- single Mo adatom on Cu(111) with 0.25 ML Bi substituted into the top layer: transition-state theory on PBEsol with r²SCAN+rVV10's prefactor (remark: not checked against measurements; the adatom is metastable, as it's lower once it enters or rearranges the surface; functionals disagree on its spin; the added element's arrangement is assumed) hopping rate per path in the easiest direction at 25 °C 61 s⁻¹, hopping rate per path in the easiest direction at 100 °C 8100 s⁻¹, hopping rate per path in the easiest direction at 250 °C 2.1e+06 s⁻¹, hopping rate per path in the easiest direction at 400 °C 4.6e+07 s⁻¹